{"compound": "CrCuCoS4", "space_group": "P222", "method": "vdW-DF-C09", "density of states within about 0.4 eV of the Fermi energy [states/eV per atom]": 0.595, "electron spin polarization in an energy window around EF [%]": -33.55, "largest on-site spin moment [μB]": 1.161, "mixing energy relative to Cu2CrS4 and Co2CrS4 in the P-42m structure [meV atom⁻¹]": 20.62}
{"compound": "GaNi14Mo", "space_group": "P4/mmm", "method": "DFT-r2SCAN", "density of states within about 0.4 eV of the Fermi energy [states/eV per atom]": 0.998, "electron spin polarization in an energy window around EF [%]": -56.89, "largest on-site spin moment [μB]": 0.959}